{"formula": "W2SSe3", "sg": "Pmm2", "xc": "rVV10", "atomic volume [Å3/atom]": 21}
{"formula": "C20H8N2S4", "sg": "P21", "case": "P = 4.5 GPa", "xc": "r2SCAN+D3(BJ)", "calculated minimum direct band gap [eV]": 1.679}